Computed values

transition-state theory on PBEsol with r2SCAN+rVV10's prefactor run on a single Mo adatom on Cu(111) with a quarter monolayer of S (remark: not checked against measurements; the added element's arrangement is assumed) finished: rate per path of hopping in the easiest direction (25 °C) = 2.5e-15 s⁻¹, rate per path of hopping in the easiest direction (100 °C) = 9.2e-10 s⁻¹, rate per path of hopping in the easiest direction (250 °C) = 0.0021 s⁻¹, rate per path of hopping in the easiest direction (400 °C) = 7.0 s⁻¹
transition-state theory on RPBE with r2SCAN+rVV10's prefactor run on lone molybdenum adatom on a pseudomorphic Al monolayer film on Ru(0001) (remark: not checked against measurements; functionals disagree on its spin; the added element's arrangement is assumed) finished: rate per path of hopping in the easiest direction (25 °C) = 2.5e+09 s⁻¹, rate per path of hopping in the easiest direction (100 °C) = 1e+10 s⁻¹, rate per path of hopping in the easiest direction (250 °C) = 5.2e+10 s⁻¹, rate per path of hopping in the easiest direction (400 °C) = 1.3e+11 s⁻¹